Calculated properties

Crystal & System & Method & Remark & Areal density of Hf(film)–Ru(electrode) contacts [per nm²] & Shortest Hf(film)–Ru(electrode) distance [Å] & Mean contact distance between the film's hafnium and the electrode's ruthenium atoms [Å] \\
\hline
short-circuited Ru(0001)/Pca2_1-Hf$_{0.5}$Zr$_{0.5}$O$_{2}$(111)/Ru(0001) heterostructure & 4 cation planes thick, ordered alloy, hcp Ru strained to fit the film, abrupt single-domain model, polarization counted from cubic fluorite, at the interface that the polarization points away from & r2SCAN+rVV10 & not checked against measurements & 15.5 & 3.00 & 3.43 \\